Simulation summary

ordered Cd0.5Hg0.5Se0.25S0.25Te0.5 (space group Pm, no. 6) was studied in DFT (r2SCAN), where its volume per atom equals 31.3 A^3/atom. Within r²SCAN+D3(BJ)-ATM, Na2YAuI5Br (space group P1) (remark: doubtful) is found to have an electron effective mass of 1.12 m0. K2AcSbSe4 (space group P2/m) was studied in BLYP, where its formation enthalpy equals -1.31 eV per atom. 1T-PdSe2 (ε = +2% along [0001], all other strain components zero) was studied in hybrid DFT (HSE06), where its softest optical mode frequency at q = 0 (negative if unstable) equals 151.2 cm⁻¹. Within DFT (r2SCAN), BaAu2SiTe3Se (space group P1) (+0.8% uniaxial strain along [100]) is found to have a volume per atom of 32.4 A^3/atom. Within r²SCAN+D3(BJ), 1T-NbSe2 is found to have a density of states N(E) averaged over approximately EF ± 0.4 eV of 0.539 states/eV per atom. Within GFN1-xTB (tight binding), ordered Sb0.5P0.5As2Ga2 (space group R3m, no. 160) (at 2 GPa) is found to have a volume per atom of 23.9 A^3/atom. Ag5 Zn1 (space group P4/mmm, no. 123) was studied in rSCAN (remark: doubtful: it includes the strain energy of another functional's geometry), where its formation enthalpy equals -0.01 eV per atom.